r²SCAN run on bixbyite In2O3 (Ia-3), zirconium at the indium position paired with an oxygen interstitial (Zr_{In}–O_{i}), charge -1, on the In site with 6 O at 2.13 to 2.23 Å finished: Bader charge of one O atom 3.3 Å from the defect center = -1.31 e, ⟨q_Bader⟩ over 2 O atoms at 3.4 Å from the defect centre = -1.28 e, Bader charge of one In atom 3.5 Å from the defect center = 1.93 e, Bader charge of one O atom 3.6 Å from the defect center = -1.29 e